Computed values

amorphous alumina–Ru3Tl interface | r²SCAN with HSE06 band edges (remark: a learned potential made the glass; doubtful) | Φ_Bp: 4.224 eV
amorphous hafnium silicate–largely disordered NiZr interface, with 2 interfacial O atoms per nm² | r²SCAN with HSE06 band edges (remark: a learned potential made the glass; doubtful) | Φ_Bp: 4.758 eV
amorphous Hf0.7Sm0.3O1.85 gate dielectric on 4H-SiC | r²SCAN with hybrid band edges (remark: a learned potential made the glass; 4f levels left out) | valence-band offset ΔE_v (barrier for holes): 2.277 eV
amorphous zirconia–Ag3Sr interface | r²SCAN with HSE06 band edges (remark: a learned potential made the glass; doubtful) | Φ_Bp: 4.371 eV